DFT results

glassy 38.9Al2O3–61.1HfO2 (mol%)
functional: r²SCAN with HSE06's shift
remark: a learned potential made the glass
calculated Tauc optical gap: 5.816 eV
refractive index n at λ = 633 nm: 1.896

amorphous W78Al22
functional: DFT (r2SCAN)
remark: a learned potential made the glass; some cells are partly ordered
phonon heat capacity Cv(500 K) in the harmonic approximation: 0.163 J/g·K
phonon heat capacity Cv(600 K) in the harmonic approximation: 0.164 J/g·K

glassy Zr0.42Al0.3Hf0.28O1.586N0.176
functional: r²SCAN with HSE06's shift
remark: a learned potential made the glass
calculated Tauc optical gap: 4.236 eV
refractive index n at λ = 633 nm: 2.128

glassy 82.4HfO2–17.6Ga2O3 (mol%)
functional: r²SCAN+rVV10
remark: a learned potential made the glass
volumetric mass density: 8.32 g/cm³

glassy Si31Ge27S22Se20
functional: r²SCAN+rVV10
remark: a learned potential made the glass
mass per unit volume: 3.416 g/cm³
elastic modulus: 41.226 GPa
average coordination number: 3.150
average bond length d_avg: 2.343 Å
formation energy: -0.188 eV atom⁻¹

glassy As22Se78
functional: DFT (r2SCAN)
remark: a learned potential made the glass
static relative permittivity: 9.578

amorphous Al69La26Si5 oxide
functional: r²SCAN+rVV10
remark: a learned potential made the glass
mass per unit volume: 4.200 g/cm³
elastic modulus: 119.416 GPa
average cation coordination number: 5.229
average bond length d_avg: 2.064 Å
formation energy: -3.374 eV atom⁻¹

glassy Sb37Ge24Se39
functional: r²SCAN+rVV10
remark: a learned potential made the glass
volumetric mass density: 5.28 g/cm³